Compound & Symmetry & Theory & Result \\
\hline
ScCl & R-3m & r²SCAN+rVV10 & unscreened plasma frequency 1.30 eV; rms band velocity at the Fermi level 1.51 ×10⁵ m/s; resistivity–mean free path product (ρλ) 56.2 ×10⁻¹⁶ Ω m²; minimum plasma energy ħω_p 0.62 eV; maximum Drude plasma frequency 1.53 eV; ρ$_{0λ}$ along the best axis 44.7 ×10⁻¹⁶ Ω m² \\
ZnPtMg & Amm2, #38 & r2SCAN & unscreened plasma frequency 5.88 eV; rms band velocity at the Fermi level 9.19 ×10⁵ m/s; resistivity–mean free path product (ρλ) 13.5 ×10⁻¹⁶ Ω m²; minimum plasma energy ħω_p 5.03 eV; maximum Drude plasma frequency 6.88 eV; ρ$_{0λ}$ along the best axis 10.1 ×10⁻¹⁶ Ω m² \\
Hf3ZrCN3 & Pm-3m & r2SCAN & unscreened plasma frequency 7.49 eV; rms band velocity at the Fermi level 9.84 ×10⁵ m/s; resistivity–mean free path product (ρλ) 8.85 ×10⁻¹⁶ Ω m² \\
Pt$_5$Ni$_5$Mo$_2$ & C2/m, #12 & r2SCAN & unscreened plasma frequency 2.48 eV; rms band velocity at the Fermi level 1.94 ×10⁵ m/s; resistivity–mean free path product (ρλ) 17.6 ×10⁻¹⁶ Ω m²; minimum plasma energy ħω_p 2.19 eV; maximum Drude plasma frequency 2.64 eV; ρ$_{0λ}$ along the best axis 15.9 ×10⁻¹⁶ Ω m² \\